DFT results

- B19 TiPt (space group Pmma), (001) surface, 19.3 Å film: DFT (r2SCAN) density of states within about 0.2 eV of the Fermi level 0.869 states/eV per atom
- CsCl-type AlRu (110), film thickness 6.4 Å: DFT (PBEsol) density of states within about 0.2 eV of the Fermi level 0.950 states/eV per atom
- HfSnTe3S (space group Pm, #6): DFT-LDA (remark: doubtful) density of states within about 0.2 eV of the Fermi level 0.296 states/eV per atom
- B19 TiAu (110), film thickness 3.6 Å: DFT (PBEsol) density of states within about 0.2 eV of the Fermi level 1.096 states/eV per atom, spin polarisation near the Fermi level 35.16 %, largest spin moment on one atom 1.113 μB
- Ni2TlS2 (nickel thallium sulfide) (space group I4/mmm, #139): DFT-LDA density of states within about 0.2 eV of the Fermi level 0.865 states/eV per atom
- Pd: RPBE density of states within about 0.2 eV of the Fermi level 2.094 states/eV per atom, mean Fermi velocity 2.951 10⁵ m/s
- Hf4NbC5 (space group I4/mmm), (110) surface, 9.1 Å film: DFT (PBEsol) density of states within about 0.2 eV of the Fermi level 0.210 states/eV per atom
- WSi2, (110) film, about 11 Å thick, with Nb for the outermost W: DFT (PBE) density of states within about 0.2 eV of the Fermi level 0.421 states/eV per atom
- B2 ScRu (space group Pm-3m), (110) surface, 18.2 Å film: PW91 density of states within about 0.2 eV of the Fermi level 0.972 states/eV per atom
- C38-type MnAlGe (001), film thickness 17.5 Å: DFT (r2SCAN) density of states within about 0.2 eV of the Fermi level 0.469 states/eV per atom, spin polarisation near the Fermi level -4.31 %, largest spin moment on one atom 3.081 μB
- Tc (001) (space group Fm-3m, #225), film thickness 11.6 Å: PBE+rVV10L density of states within about 0.2 eV of the Fermi level 1.219 states/eV per atom
- FeCoNi2B2 (iron cobalt nickel boride) (space group Fmm2, #42): DFT-LDA density of states within about 0.2 eV of the Fermi level 1.048 states/eV per atom, spin polarisation near the Fermi level -33.71 %, largest spin moment on one atom 1.693 μB